{"compound": "CdCl2", "system": "isolated sheet, two layers, parallel, Cl over Cl", "method": "MS2", "conduction band minimum below the vacuum level [eV]": 3.94}
{"compound": "NiClBr", "system": "isolated sheet", "method": "PBE+D3(BJ)", "remark": "doubtful", "conduction band minimum below the vacuum level [eV]": 4.99}
{"compound": "WSSe", "system": "isolated sheet, two layers, parallel, S over W", "method": "SevenNet-0+D3(BJ) (machine-learned potential)", "interlayer binding energy of the bilayer [J/m2]": 0.552}
{"compound": "MoSe2", "system": "isolated sheet, two layers, turned 180°, Se over Se", "method": "PBE+D3(BJ)", "conduction band minimum below the vacuum level [eV]": 3.87}
{"compound": "Sc2ZrAs2Se2", "space_group": "No. 47", "method": "DFT-PBE", "computed bandgap [eV]": 0.00}
{"compound": "NbWS3Te", "space_group": "P3m1", "system": "2 + 2 superlattice", "method": "DFT-PBEsol", "remark": "doubtful", "density of states within about 0.4 eV of the Fermi energy [states/eV per atom]": 0.444}
{"compound": "CoRh", "space_group": "P4/nmm", "system": "4 + 4 superlattice", "method": "PET-OMat-S (machine-learned potential)", "E_form [eV per atom]": 0.05}
{"compound": "ScInAlGaO6", "space_group": "No. 146", "system": "1 + 1 superlattice", "method": "DFT-PBEsol", "electron effective mass m* [m₀]": 0.33}
{"compound": "Pb3CdSe4", "space_group": "No. 166", "method": "DFT-PBE", "electron effective mass m* [m₀]": 0.13}
{"compound": "ZrTiCl2F2", "space_group": "No. 164", "system": "2 + 2 superlattice", "method": "DFT-PBEsol", "remark": "doubtful: it includes the strain energy of another functional's geometry", "E_form [eV per atom]": -1.88}
{"compound": "AgPtCuAl", "space_group": "No. 123", "system": "2 + 2 superlattice", "method": "DFT (LDA)", "computed bandgap [eV]": 0.00}
{"compound": "Al2Ga2N2PAs", "space_group": "No. 6", "system": "1 + 1 superlattice", "method": "DFT-r2SCAN", "density of states within about 0.4 eV of the Fermi energy [states/eV per atom]": 0.083}
{"compound": "BaAl2PbSi", "space_group": "No. 156", "method": "MACE-MPA-0 (machine-learned potential)", "E_form [eV per atom]": -0.17}
{"compound": "Ti2MoWSe8", "space_group": "No. 187", "system": "2 + 2 superlattice", "method": "DFT (LDA)", "remark": "doubtful: it includes the strain energy of another functional's geometry", "E_form [eV per atom]": -0.82}
{"compound": "Ta4Nb2C3N3", "space_group": "No. 189", "system": "2 + 2 superlattice", "method": "DFT-PBEsol", "volume per atom [Å³ per atom]": 10.9}
{"compound": "NiPdSi2", "space_group": "No. 11", "method": "MACE-MPA-0 (machine-learned potential)", "volume per atom [Å³ per atom]": 13.4}
{"compound": "GeBi2Te4", "system": "isolated sheet, two layers, parallel, Te over Bi", "method": "DFT (LDA)", "ionization potential [eV]": 5.18}
{"compound": "InPN2", "system": "isolated sheet, two layers, turned 180°, N over a hollow", "method": "DFT (LDA)", "remark": "doubtful", "WF [eV]": 4.40}
{"compound": "Ag2CuAl", "space_group": "No. 123", "method": "DFT-PBEsol", "density of states within about 0.4 eV of the Fermi energy [states/eV per atom]": 0.284}
{"compound": "Ga4P2SbAs", "space_group": "No. 8", "system": "1 + 1 superlattice", "method": "GFN1-xTB (tight binding)", "Voigt–Reuss–Hill shear modulus [GPa]": 31.37, "polycrystalline Young's modulus (Hill) [GPa]": 80.59, "maximum zone-centre vibrational frequency of the computational cell [1/cm]": 306.1}
{"compound": "ordered GeS0.25Se0.75", "space_group": "No. 6", "method": "DFT (LDA)", "electron effective mass m* [m₀]": 0.23}
{"compound": "Mn3Fe3SnGe", "space_group": "No. 156", "system": "2 + 2 superlattice", "method": "DFT-PBEsol", "maximum spin magnetic moment on a single atom [Bohr magnetons]": 1.836}
{"compound": "NbSSe", "space_group": "No. 187", "method": "PBE+D3(BJ)", "remark": "doubtful", "density of states within about 0.4 eV of the Fermi energy [states/eV per atom]": 0.692}
{"compound": "GaBIn2P4", "space_group": "No. 115", "system": "2 + 2 superlattice", "method": "DFT-PBE", "volume per atom [Å³ per atom]": 20.8}
{"compound": "Fe2Rh2N", "space_group": "P4/mmm", "method": "DFT-PBE", "volume per atom [Å³ per atom]": 12.0}
{"compound": "NiC", "space_group": "No. 63", "method": "MACE-MPA-0 (machine-learned potential)", "volume per atom [Å³ per atom]": 8.1}
{"compound": "ordered MnAs0.5P0.5", "space_group": "No. 14", "system": "2 + 2 superlattice", "method": "WC", "density of states within about 0.4 eV of the Fermi energy [states/eV per atom]": 0.613, "spin polarisation near the Fermi level [%]": -37.41, "maximum spin magnetic moment on a single atom [Bohr magnetons]": 1.574}
{"compound": "Al2LaSbO6", "space_group": "No. 123", "system": "2 + 2 superlattice", "method": "DFT-PBEsol", "volume per atom [Å³ per atom]": 10.5}
{"compound": "HfScN2", "space_group": "P4/mmm", "system": "1 + 1 superlattice", "method": "DFT-PBE", "density of states within about 0.4 eV of the Fermi energy [states/eV per atom]": 0.218, "Voigt–Reuss–Hill shear modulus [GPa]": 175.7, "polycrystalline Young's modulus (Hill) [GPa]": 422.1, "Poisson's ratio (Voigt–Reuss–Hill average)": 0.201, "polycrystalline longitudinal elastic wave velocity vl [km s⁻¹]": 7.209, "aggregate shear-wave velocity VS [km s⁻¹]": 4.410}
{"compound": "ordered Hf0.5Zr0.5C", "space_group": "No. 187", "method": "DFT-PBE", "density of states within about 0.4 eV of the Fermi energy [states/eV per atom]": 0.173}
{"compound": "Hf2ZrTiO8", "space_group": "No. 115", "system": "1 + 1 superlattice", "method": "DFT-PBEsol", "electron effective mass m* [m₀]": 1.25}
{"compound": "BiSbSe2Te", "system": "isolated sheet, two layers, parallel, Se over Se", "method": "DFT (LDA)", "interlayer binding energy of the bilayer [J/m2]": 0.118}